Simulation summary

According to RPBE//rev-vdW-DF2, AlH(CH3)2I(ads) → Al(CH3)2I(ads) + H(ads) on Al-terminated θ-phase CuAl2(001) (remark: this method puts whole depositions too far uphill) has a reaction energy with each species adsorbed separately of 0.27 eV.